Calculated properties

When a sheet of In2TeSe (space group Cm) (4 layers) is calculated with r2SCAN+D4, the me* is 0.27 m_e. When an ultrathin sheet of Mo2WSe3Te3 (space group Cm) (number of layers: 2) is calculated with vdW-DF-cx, the me* is 0.52 m_e. We ran PBEsol on K4NiPdTe4 (space group C2/m) and found that its me* is 0.39 m_e. We ran BEEF-vdW on AcHO2 (space group P2_1/m) and found that its me* is 0.41 m_e. We ran AM05 on In2F3 (space group C2/m) and found that its me* is 0.62 m_e. When GaAlSc6Y2N10 (space group C2) is calculated with PBEsol (remark: doubtful: the gap is so narrow that the bands may be inverted), the me* is 0.26 m_e. When CaFAt (space group P4/nmm) is calculated with r2SCAN+D4, the me* is 0.26 m_e. When NbRb2O3F (space group I4mm) is calculated with HSE06 (remark: doubtful), the me* is 0.45 m_e. We ran r²SCAN on HfCu2Se2Te (space group C2/m) and found that its me* is 0.74 m_e. We ran r²SCAN on VAlO3 (space group P21/m) (remark: not the ground state; doubtful) and found that its me* is 2.67 m_e. We ran r²SCAN on ZnBeTe2 (space group Cm) (remark: doubtful) and found that its me* is 0.41 m_e. When a sheet of Li2UBr6 (space group P-31c) (2 layers) is calculated with LDA+U (remark: not the ground state; doubtful), the me* is 6.97 m_e. When an ultrathin sheet of orthorhombic silicon diphosphide (space group Pnma) (1 monolayer) is calculated with r2SCAN+D3(BJ), the me* is 0.26 m_e. When Ag3RbSe2 (space group P-3m1) is calculated with PBEsol, the me* is 0.34 m_e. We ran r2SCAN+D3(BJ) on an ultrathin sheet of GeBiTe3 (space group P-31m) (number of layers: 3) (remark: doubtful) and found that its me* is 0.11 m_e. When an ultrathin sheet of GeSe (germanium selenide) (space group R-3m) (number of layers: 2) is calculated with LDA (remark: doubtful), the me* is 0.26 m_e.